Simulation summary

r2SCAN+rVV10 run on an antiparallel bilayer of SnS2 sliding from AbC AcB to AbC BaC stacking, at -2% biaxial strain, sites lettered from the bottom, anions in capitals (remark: this method missed its lab check) finished: shear domain wall width (Frenkel-Kontorova model) = 4.23 nm
r2SCAN+rVV10 run on antiparallel PtSe2 bilayer undergoing an interlayer translation from the AbC AcB to the AbC BaC registry, biaxially strained by -2%, stacking written from the bottom layer up, anion sites capitalized (remark: this method missed its lab check) finished: shear domain wall width (Frenkel-Kontorova model) = 3.28 nm
DFT-LDA run on parallel-oriented MoSe2 bilayer during a lateral shift of its top layer from AbA BcB to AbA CaC stacking, layers pressed together at 0.5 GPa, registry given from bottom to top, anions as capital letters (remark: the same calculation in r2SCAN+rVV10 missed its lab check) finished: shear domain wall width (Frenkel-Kontorova model) = 3.16 nm
DFT-LDA run on α-In2Se3/α-In2Se3 bilayer (top layer fourfold side up, bottom layer fourfold side down) undergoing interlayer translation from AbBcA BaCcB to AbBcA CbAaC, biaxially strained by -1%, stacking written from the bottom layer up, anion sites capitalized (remark: the same calculation in r2SCAN+rVV10 missed its lab check; a layer's own planes slip at some shifts, so it may keep its form only by symmetry) finished: shear domain wall width (Frenkel-Kontorova model) = 3.20 nm
optB86b-vdW run on parallel-oriented WSe2 bilayer during a lateral shift of its top layer from AbA BcB to AbA CaC stacking, layers pressed together at 2 GPa, registry given from bottom to top, anions as capital letters (remark: the same calculation in r2SCAN+rVV10 missed its lab check; sensitive to the choice of valence shells) finished: shear domain wall width (Frenkel-Kontorova model) = 3.08 nm
rev-vdW-DF2 run on parallel-oriented MoS2 bilayer during a lateral shift of its top layer from AbA BcB to AbA CaC stacking, layers pressed together at 4 GPa, registry given from bottom to top, anions as capital letters (remark: the same calculation in r2SCAN+rVV10 missed its lab check; sensitive to the choice of valence shells) finished: shear domain wall width (Frenkel-Kontorova model) = 2.45 nm
r2SCAN+rVV10 run on antiparallel HfS2 bilayer undergoing an interlayer translation from the AbC AcB to the AbC BaC registry, biaxially strained by +2%, stacking written from the bottom layer up, anion sites capitalized (remark: this method missed its lab check) finished: shear domain wall width (Frenkel-Kontorova model) = 4.84 nm
rev-vdW-DF2 run on antiparallel HfSe2 bilayer undergoing an interlayer translation from the AbC AcB to the AbC BaC registry, layers pressed together at 8 GPa, registry given from bottom to top, anions as capital letters (remark: the same calculation in r2SCAN+rVV10 missed its lab check; sensitive to the choice of valence shells) finished: shear domain wall width (Frenkel-Kontorova model) = 2.07 nm